When Co on a lattice site in Si (charge -2, spin 3/2, about Td symmetry, nucleus: Si with 4 Si at 2.36 Å, 5.44 Å from the atom with the most spin, mean of 6 alike) is calculated with PBEsol on HSE06 geometries (remark: sensitive to the k-mesh), the net unpaired spin inside the atomic Voronoi polyhedron is 0.004 electrons. When Ta in an interstitial position in β-Si3N4 in P63/m (charge -2, spin 1/2, about C1 symmetry, nucleus: Si with 4 N at 1.78 to 1.83 Å, 2.58 Å from the atom with the most spin) is calculated with DD-PBE0 on HSE06 geometries (remark: a lower, rearranged state exists), the net unpaired spin inside the atomic Voronoi polyhedron is 0.002 electrons. When W in an interstitial position in monoclinic HfO2 in P21/c (charge -3, spin 1/2, about C1 symmetry, nucleus: Hf with 7 O at 2.06 to 2.35 Å and 1 W at 2.73 Å, 2.73 Å from the atom with the most spin) is calculated with PBEsol on HSE06 geometries (remark: this charge is never the stable one), the net unpaired spin inside the atomic Voronoi polyhedron is 0.030 electrons. We ran DD-PBE0 on HSE06 geometries on a Cr-on-Si substitution in 4H-SiC in P63mc (4H polytype, charge -1, spin 3/2, on the quasi-cubic site of Si, about Cs symmetry, nucleus: Si with 4 C at 1.86 to 1.91 Å, 3.13 Å from the atom with the most spin) and found that its net unpaired spin inside the atomic Voronoi polyhedron is 0.023 electrons. When the complex formed by a vacant Si site and H in an interstitial position in α-quartz SiO2 (charge -2, spin 1/2, about C1 symmetry, nucleus: Si with 4 O at 1.58 to 1.64 Å, 3.71 Å from the atom with the most spin) is calculated with PBEsol on HSE06 geometries, the net unpaired spin inside the atomic Voronoi polyhedron is 0.009 electrons.